Calculated properties

With r2SCAN+SOC, we obtain for a (11-20) slab of trigonal PtSbSe (space group P3m1) (15.5 Å film) (remark: doubtful: it includes the strain energy of another functional's geometry) a surface energy γ of 0.8 J/m2.
Calculations on a substitutional Sb impurity at the Po site in cubic PoO2 (space group Fm-3m) (1 in 16) with PBEsol+D3(BJ) yield a net μ_spin per cell of 0.999 Bohr magnetons and a largest single-site spin moment (m_max) of 0.247 Bohr magnetons.
Calculations on the (010) surface of Na3Sr2CaSb2Bi (space group Amm2) (20.9 Å film) with DFT-PBEsol yield an electron affinity χ of 2.3 eV.
With DFT-r2SCAN, we obtain for a neutral Ag-on-Pd antisite (site 1 of 4) in Pd8AgZn2 (space group C2/m) (33-atom cell) an average nearest-neighbor outward relaxation at the defect site of 0.020 Å and a max. displacement of host atoms of 0.064 Å.